DFT results

Compound	Case	Functional	Remark	Result
SiO2(101) (α-cristobalite, 4.9 NH2/nm²)	band of the skeletal bend at N bonded to two C and Hf (mixed with the skeletal bend at Hf bonded to five N; the higher in wavenumber of 2 such; 2 modes per cell) at the reacting site after the step N-H* + Hf(NEtMe)4 → N-Hf(NEtMe)3* + HNEtMe, 1.6 nm² cell	r2SCAN+rVV10	such values missed their lab check in r2SCAN+rVV10; one of several forms of this termination; the product may have lower forms	intensity-weighted band centre (harmonic) 423 cm-1; harmonic wavenumber after deuteration (H → D) 369 cm-1
bare Si(001)-2×1	band of the Si-H stretch of SiH bonded to three Si (one mode per cell) at the reacting site after the step SnH4(g) → SnH3* + H* (at the two atoms of one dimer (bare Si and bare Si)), 2.4 nm² cell	PBEsol	the product may have lower forms	band position (harmonic approximation) 2089 cm-1